Calculated properties

Nb3W4Mo (space group P4/mmm) (-1% uniaxial strain along [110]) was studied in PBEsol, where its R at 589 nm equals 58.87 %, its real refractive index (589 nm) equals 3.473, its Im(ñ) at 589 nm equals 3.710, its real refractive index (193 nm) equals 0.978 and its Im(ñ) at 193 nm equals 3.179. TiSnPtSe6 (space group P3m1) was studied in r²SCAN+D3(BJ), where its R at 589 nm equals 44.48 %, its real refractive index (589 nm) equals 3.772, its Im(ñ) at 589 nm equals 2.098, its real refractive index (193 nm) equals 2.307 and its Im(ñ) at 193 nm equals 2.015. infinite-layer CaFeO2 (space group P4/mmm) was studied in r²SCAN (remark: doubtful: two programs disagree under PBEsol), where its R at 589 nm equals 17.55 %, its Im(ñ) at 589 nm equals 0.859 and its Im(ñ) at 193 nm equals 0.767. Within LDA, Pt5GaAs (space group P4/mmm) is found to have a R at 589 nm of 65.33 %, a real refractive index (589 nm) of 3.951, an Im(ñ) at 589 nm of 4.590, a real refractive index (193 nm) of 2.013 and an Im(ñ) at 193 nm of 2.082. Lu2Pt3Pd3 (space group Pmmm) was studied in r²SCAN, where its R at 589 nm equals 50.21 %, its real refractive index (589 nm) equals 4.729, its Im(ñ) at 589 nm equals 2.274 and its Im(ñ) at 193 nm equals 2.049. Within r²SCAN, CaAu4P2 (space group Cmmm) is found to have a R at 589 nm of 52.42 %, a real refractive index (589 nm) of 3.186, an Im(ñ) at 589 nm of 3.043, a real refractive index (193 nm) of 1.570 and an Im(ñ) at 193 nm of 1.580. Ba2HfNbSe6 (space group P4/mmm) was studied in PBEsol, where its R at 589 nm equals 37.10 %, its real refractive index (589 nm) equals 2.306, its Im(ñ) at 589 nm equals 1.933, its real refractive index (193 nm) equals 1.632 and its Im(ñ) at 193 nm equals 1.455. Within r²SCAN, Lu2Ge2O5 (space group P-3m1) (on the lattice of Sc2Ge2O5) is found to have a R at 589 nm of 22.00 %, a real refractive index (589 nm) of 2.717, an Im(ñ) at 589 nm of 0.344, a real refractive index (193 nm) of 1.926 and an Im(ñ) at 193 nm of 1.575.